{"compound": "Ag₃Cu₃Ga₂", "space_group": "Pmmm", "method": "DFT-LDA", "electronic DOS in a window of about ±0.2 eV centered on the Fermi energy [states/eV per atom]": 0.311}
{"compound": "Cs₃TaSe₄", "space_group": "I4̄2m", "method": "DFT (r2SCAN)", "mh* (harmonic average over directions) [m_0]": 2.342}
{"compound": "FeCo", "space_group": "Pnma", "method": "DFT (r2SCAN)", "formation energy per atom [eV atom⁻¹]": 0.01}
{"compound": "B2 TiRu", "space_group": "Pm3̄m", "system": "-0.75% uniaxial strain along [111]", "method": "hybrid DFT (HSE06)", "electronic DOS in a window of about ±0.2 eV centered on the Fermi energy [states/eV per atom]": 0.152, "mean magnitude of the group velocity on the Fermi surface [10⁵ m/s]": 8.627}